DFT results

Within rev-vdW-DF2, CH adlayer on Si-terminated Mo$_{5}$Si$_{3}$(110) (slab cell with a surface area of 1.01 nm²) (remark: not checked against measurements; at best metastable in rev-vdW-DF2) is found to have an average formation energy per adsorbed species at 9.9 per square nanometre, relative to CH$_{4}$ and H$_{2}$ in the gas phase of 1.37 eV and an average formation energy per adsorbed species at 11.9 per square nanometre, relative to CH$_{4}$ and H$_{2}$ in the gas phase of 1.58 eV. adsorbed CH$_{3}$O on the (10$\bar{1}$1) surface of ruthenium (slab cell with a surface area of 0.93 nm²) was studied in r²SCAN+rVV10//rev-vdW-DF2, where its adlayer formation energy per adsorbate at 1.1 nm⁻², from CH$_{4}$(g), H$_{2}$O(g) and H$_{2}$(g) equals 0.04 eV, its adlayer formation energy per adsorbate at 3.2 nm⁻², from CH$_{4}$(g), H$_{2}$O(g) and H$_{2}$(g) equals 0.25 eV, its adlayer formation energy per adsorbate at 4.3 nm⁻², from CH$_{4}$(g), H$_{2}$O(g) and H$_{2}$(g) equals 0.31 eV, its adlayer formation energy per adsorbate at 6.5 nm⁻², from CH$_{4}$(g), H$_{2}$O(g) and H$_{2}$(g) equals 0.33 eV, its adlayer formation energy per adsorbate at 7.6 nm⁻², from CH$_{4}$(g), H$_{2}$O(g) and H$_{2}$(g) equals 0.41 eV and its adlayer formation energy per adsorbate at 8.6 nm⁻², from CH$_{4}$(g), H$_{2}$O(g) and H$_{2}$(g) equals 0.46 eV. layer of Sc adatoms on the (111) surface of Al$_{3}$Sc with mixed Al-Sc termination (slab cell with a surface area of 1.16 nm²) was studied in optB88-vdW//rev-vdW-DF2 (remark: not checked against measurements), where its adlayer formation energy per adsorbate at 0.9/nm², with bulk Sc as the reference state equals 0.45 eV, its adlayer formation energy per adsorbate at 8.6/nm², with bulk Sc as the reference state equals 0.08 eV, its adlayer formation energy per adsorbate at 10.3/nm², with bulk Sc as the reference state equals 0.06 eV, its adlayer formation energy per adsorbate at 11.2/nm², with bulk Sc as the reference state equals 0.10 eV and its adlayer formation energy per adsorbate at 13.8/nm², with bulk Sc as the reference state equals 0.24 eV. Within r²SCAN+rVV10//rev-vdW-DF2, P adatom overlayer on Si-terminated MoSi$_{2}$(112) (tetragonal phase) (slab cell with a surface area of 1.24 nm²) (remark: not checked against measurements; the surface itself rearranges) is found to have an average formation energy per adsorbed species at 7.3 per square nanometre, relative to PH$_{3}$ and H$_{2}$ in the gas phase of -0.75 eV.